DFT results

Crystal & Case & Theory & Shortest Ru–O separation, defect charge +4 [angstrom] & Displacement of Ru from the lattice site in charge state +4 [angstrom] & Shortest Ru–O separation, defect charge +3 [angstrom] & Displacement of Ru from the lattice site in charge state +3 [angstrom] & Shortest Ru–O separation, defect charge +2 [angstrom] & Displacement of Ru from the lattice site in charge state +2 [angstrom] \\
\hline
normal spinel magnesium aluminium oxide & Ru incorporated on the Mg sublattice & DD-RSH-CAM & 1.73 & 0.00 & 1.79 & 0.01 & 1.87 & 0.00 \\